Calculated properties

Compound & Space group & Functional & Remark & Result \\
\hline
Ni1 Pd1 & #166 & DFT (r2SCAN) & - & permittivity at 633 nm (ε1) -16; permittivity at 633 nm (ε2) 23 \\
Cl2 F2 Ta1 & #71 & r2SCAN+rVV10 & - & energy above hull 15 meV/atom; cohesive energy 5.05 eV/atom; density 5.11 g/cm³; formation energy with spin-orbit coupling -2.501 eV/atom \\
Bi3 In1 La1 & #11 & r2SCAN+rVV10 & - & nearest neighbours (In–Bi) 3.08 Å; nearest neighbours (Bi–Bi) 3.15 Å; nearest neighbours (La–Bi) 3.38 Å \\
Y3Zr4 & P63/m & DFT (r2SCAN) & - & absorption of a small sphere in water (400 to 700 nm) 14 μm²/μm³; absorption of a small sphere in water (700 to 1350 nm) 4.7 μm²/μm³ \\
Ag2 P1 S3 & #14 & DFT (r2SCAN) & - & mean Bader basin volume (Ag) 21.0 Å³; mean Bader basin volume (P) 11.3 Å³; mean Bader basin volume (S) 25.2 Å³ \\
K1 Se4 Ta1 Tl2 & #121 & DFT (r2SCAN) & - & r2SCAN gap without the coupling 2.42 eV \\
F1 La6 N5 & #12 & DFT (r2SCAN) & - & interband ε2 (0.5 eV) 8.7; interband ε2 (0.75 eV) 2.6; interband ε2 (1 eV) 1.3; interband ε2 (1.25 eV) 0.84; interband ε2 (1.5 eV) 0.54; interband ε2 (2 eV) 0.61 \\
Ba2 Rh2 Si1 & #15 & DFT (r2SCAN) & - & field gradient Vzz (Ba) -15.6 ×10²¹ V/m²; field gradient's asymmetry (Ba) 0.66; quadrupole coupling size (Ba) 89.2 MHz; highest NQR line (Ba) 47.7 MHz; field gradient Vzz (Rh) 7.20 ×10²¹ V/m²; field gradient's asymmetry (Rh) 0.81 \\
C$_{14}$H$_8$Cu$_2$N$_6$O & #15 & hybrid DFT (HSE06) & - & calculated least direct gap 1.96 eV; calculated band gap with spin-orbit coupling 1.84 eV \\
C1 Fe2 Sn2 Th2 & #12 & hybrid DFT (HSE06) & - & calculated band gap 0.00 eV \\
Mg7Rh2In2 & Immm & DFT (r2SCAN) & metallic, and in good metals electrons carry most of the heat & bulk over shear modulus 2.32; longitudinal sound speed 4.51 km/s; transverse sound speed 2.36 km/s; mean sound speed 2.64 km/s; Debye temperature 291 K; minimum lattice thermal conductivity 0.70 W/(m K) \\
TiTaSnC & P-6m2 & DFT (r2SCAN) & - & mean Bader charge (Ti) 1.49 e; mean Bader charge (Ta) 1.32 e; mean Bader charge (Sn) -0.77 e; mean Bader charge (C) -2.04 e \\